the Bethe-Salpeter equation (on r2SCAN's bands) gives InNbO4 in P2/c a BSE binding energy of the lowest singlet exciton of 0.748 eV, an exciton singlet–triplet splitting of 103.6 meV, an oscillator strength of the first bright exciton along its strongest polarization direction of 2.2 per nm³, a total oscillator strength of the first bright excitonic transition of 0.75 per nm³, an offset above S_1 of the lowest singlet exciton that is not optically dark of 104 meV and an energy of the first bright exciton relative to the lowest singlet exciton of 104 meV.

r2SCAN+rVV10 gives Ga₄SnO₈ in C2/m, no. 12 a magnetic moment per atom of 0.00 Bohr magnetons per atom.

r2SCAN+D4 predicts that SiTeSe in P2₁/c, no. 14 has a largest principal value of the lattice thermal conductivity tensor at room temperature from r²SCAN with van der Waals interactions of 2.2 W/(m·K).

HSE06 gives Bi₂MgSnO₆ in P2₁/c, no. 14 (temperature: 300) a lattice part of the thermal conductivity parallel to c at room temperature (Boltzmann transport theory, HSE06 hybrid DFT) of 1.32 W/(m·K).

r2SCAN predicts that BaCuGa in P6₃/mmc, no. 194 (spin-orbit: if heavy) has a phonon-limited resistivity along the most conductive direction at room temperature of 37.04 μΩ cm, a resistivity anisotropy ρ_max/ρ_min of 2.24, a phonon-limited resistivity at 77 K from the Ziman formula (r2SCAN, including any spin-orbit correction) of 9.69 μΩ cm, a temperature coefficient of the phonon-limited resistivity at room temperature (r2SCAN, with any spin-orbit correction) of 0.343 % per K, an electron Drude lifetime τ_D at room temperature from r2SCAN, with spin–orbit correction if any of 5.6 fs and a ħω_p (r2SCAN, incl. any SOC correction) of 4.39 eV.

r2SCAN gives the (112̄) surface of Tc₅Si in C2/m, no. 12 an E_surf of 2.47 J m-2.

r2SCAN+rVV10 predicts that BiIn2Te3 in P-3m1 has an elastic shear modulus of 18 GPa and an elastic modulus (E) of 47 GPa.

r2SCAN predicts that the (401̄) surface of VW₂Mo₂ in C2/m, no. 12 has an E_surf of 3.23 J m-2.

a symmetry test for piezoelectricity predicts that LaMoO₃ in Pnma, no. 62 has a maximum electromechanical coupling coefficient k_t² of 0.0 %, a piezoelectric charge coefficient d_33 along the direction of its maximum of 0.0 pC/N, a magnitude of the longitudinal piezoelectric coefficient d_33 along c of 0.0 pC/N, a maximum longitudinal piezoelectric stress coefficient of 0.00 C/m², a maximum effective transverse piezoelectric coefficient e31,f of 0.00 C/m² and a maximum longitudinal piezoelectric voltage coefficient of 0.0 mV m/N.

Boltzmann equation in PET-MAD, on a structure that the potential relaxed and DFT didn't gives SrZnOSe in P63mc (temperature: 300) an average lattice thermal conductivity at room temperature from the Boltzmann transport equation with a machine-learned potential of 5.15 W/(m·K), a maximum directional lattice thermal conductivity κ_lat at room temperature (BTE with MLIP force constants) of 5.95 W/(m·K), a smallest eigenvalue of κ_lat (ML potential, phonon BTE, T = 300 K) of 3.54 W/(m·K), a ratio of κ_L along the most conductive direction to that along the least conductive at room temperature (Boltzmann transport, ML interatomic potential) of 1.68, an average isotopically pure lattice thermal conductivity at room temperature (BTE, machine-learning potential) of 5.26 W/(m·K) and a mean ratio of phonon linewidth to phonon frequency at room temperature from the Boltzmann equation with MLIP force constants of 1.32 %.

r2SCAN predicts that ZrPdSi in Pnma, no. 62 has a volume per atom of 16.4 Å³ per atom.

Boltzmann equation in PET-OMat, on a structure that the potential relaxed and DFT didn't predicts that Y2O3 in Ia-3 (temperature: 300) has a relative weight of the Wigner coherence term in κ_lat at room temperature (BTE with an ML interatomic potential) of 9.00 %, a four-phonon scattering fraction for heat-carrying phonons at room temperature (BTE, MLIP) of 3.0 %, a phonon mean free path at 50% cumulative lattice thermal conductivity at room temperature (BTE, machine-learning potential) of 111.6 nm, a lattice thermal conductivity κ_a at room temperature (Boltzmann transport, ML potential) of 11.23 W/(m·K), a phononic thermal conductivity κ_ph parallel to the crystallographic b axis at room temperature from the BTE with a machine learning potential (MLP) of 11.23 W/(m·K) and a lattice contribution to the c-axis thermal conductivity at room temperature from Boltzmann transport theory with a machine learning potential (MLP) of 11.23 W/(m·K). Measurements on Y2O3 (Ia-3) find a thermal conductivity of 13.5 W/(m K) (approximate value) and a thermal conductivity of 13.5 W/(m K) (cubic, single crystal, 300 K).

r2SCAN gives Ca₃VO₆ in Cmc2₁, no. 36 a magnetic moment per atom of 0.00 Bohr magnetons per atom.

HSE06 gives Cr₆O₁₁ in P1̄, no. 2 a calculated E_gap of 1.25 eV.

r2SCAN+rVV10 predicts that Sc₂OI₃ in C2/m, no. 12 has a crystal density of 4.66 g/cc, an energy relative to competing phases of 7 meV per atom and a cohesive energy of 4.67 eV per atom.

r2SCAN+rVV10 predicts that Pd₁₃Ge₂ in P1̄, no. 2 has a bulk modulus K of 179 GPa.

r2SCAN gives Sc₆Al₂O in Fm3̄m, no. 225 a volume per atom of 19.1 Å³ per atom.

r2SCAN gives LiSiB in F-43m a r2SCAN electron-phonon coupling constant λ at a doping of 0.1 electrons per atom of 0.34, a logarithmic average phonon frequency ω_log at a doping of 0.1 electrons per atom in r2SCAN of 44.4 meV, an anisotropic T_c at a doping of 0.1 electrons per atom (r2SCAN) of 0.7 K and a superconducting critical temperature T_c with 0.1 added electrons per atom in r2SCAN of 0.7 K.

r2SCAN+rVV10 predicts that the (001) surface of Sc2SiSe in I41/amd has a WF of 4.20 eV.

r2SCAN+rVV10 gives In₁₁S₁₆ in P4̄m2, no. 115 a current spin polarization (I_maj − I_min)/(I_maj + I_min) of 0.00 %, an rms group velocity of electrons at the Fermi energy of 5.14 10⁵ m/s, a minimum plasma frequency over all directions of 1.78 eV, a ρ × λ of 64.8 10⁻¹⁶ Ω m², a best-axis resistivity scaling figure of merit ρ_0 × λ of 60.3 10⁻¹⁶ Ω m² and a resistivity–mean free path product along the least favorable axis of 76.1 10⁻¹⁶ Ω m².

Boltzmann equation in r2SCAN+rVV10 gives PS₂ in P2₁, no. 4 a wave-like tunneling fraction of the lattice thermal conductivity at room temperature from the Boltzmann transport equation with r2SCAN of 7.00 %, a highest-to-lowest directional ratio of lattice thermal conductivity κ_l at room temperature obtained by solving the BTE with r2SCAN force constants of 2.31, a r2SCAN BTE phonon thermal conductivity κ_ph in the direction of poorest heat conduction at room temperature of 0.97 W/(m·K), a r2SCAN BTE mode-averaged phonon linewidth normalized by frequency at room temperature of 1.40 % and a r2SCAN BTE lattice thermal conductivity at room temperature, averaged over x, y and z of 1.49 W/(m·K).

HSE06, of the electrons alone, at long wavelengths predicts that delafossite LuAgO₂ has a birefringence Δn of 0.056 and a refractive index (RI) of 2.076.

r2SCAN+rVV10 predicts that the (101̄4) surface of GeAs₃Se₆ in R3, no. 146 (remark: perhaps lowered by a distortion) has an E_surf of 0.33 J m-2.

r2SCAN predicts that Co₇Ir in Fm3̄m, no. 225 has an E_form of 0.01 eV per atom.

r2SCAN, for the best-conducting or the mean polarisation gives CoGa₂Al₆ in P6̄2m, no. 189 a lowest plasmon energy for the electric field along the most conductive direction or averaged over directions of 16.38 eV.

G0W0@r2SCAN predicts that Li₄SrPt in Pmma, no. 51 has an excited-electron lifetime at 2 eV from one-shot GW of 2.84 fs, a mean free path for inelastic scattering of 2 eV electrons at the G0W0 level of 1.2 nm, a mean free path for inelastic scattering of 5 eV electrons at the G0W0 level of 0.3 nm, a G0W0 quasiparticle lifetime of holes 2 eV below the Fermi level of 6.3 fs and an inelastic scattering length of holes at 2 eV in the G0W0 approximation of 1.3 nm.

r2SCAN, with independent particles predicts that Ta₄Nb₄W in I4/mmm, no. 139 (gap: HSE06) has a layer thickness d (OD = 3, λ = 193 nm) of 34 nm, a n_film(193 nm) of 1.11 and a thin-film extinction coefficient (k) at λ = 193 nm of 3.15.

r2SCAN predicts that BiSc2O2 in I4/mmm has a lowest plasma energy E_p over electric-field directions of 0.39 eV, a second-highest principal plasma energy divided by the highest of 1, a planar-surface α_s of 50 %, a luminous transmittance in daylight (10 nm film) of 55 %, a localized surface plasmon resonance quality factor −ε_1/ε_2 at 633 nm of 0.00 and a reflectance at 633 nm of 25 %.

HSE06 gives Ra₅MoN₅ in C2/m, no. 12 a calculated E_gap of 0.42 eV.

r2SCAN predicts that Zr₂N in P4₂/mnm, no. 136 has a line resistivity at 8 nm linewidth and 300 K (square cross-section, r2SCAN with any spin-orbit coupling correction) of 22.3 μΩ cm, an electron Drude lifetime τ_D at room temperature from r2SCAN, with spin–orbit correction if any of 11.3 fs, a phonon-limited resistivity at 77 K from the Ziman formula (r2SCAN, including any spin-orbit correction) of 2.68 μΩ cm, a ħω_p (r2SCAN, incl. any SOC correction) of 3.98 eV, a temperature coefficient of the phonon-limited resistivity at room temperature (r2SCAN, with any spin-orbit correction) of 0.420 % per K and a resistivity anisotropy ρ_max/ρ_min (r2SCAN, with any spin-orbit correction) of 2.82.

r2SCAN+rVV10 predicts that Hg₂CdSe₂S in Cmc2₁, no. 36 has a crystal density of 7.05 g/cc, an energy relative to competing phases of 39 meV per atom and a cohesive energy of 2.27 eV per atom.

r2SCAN predicts that U₂Tc in Cmmm, no. 65 has a site magnetic moment (max.) of 1.33 Bohr magnetons, a saturation magnetisation μ_0M_s of 0.06 T, a magnitude of the spin polarization at the Fermi level of 9 % and an energy change from FM to the most stable non-FM ordering of -4 meV per magnetic atom.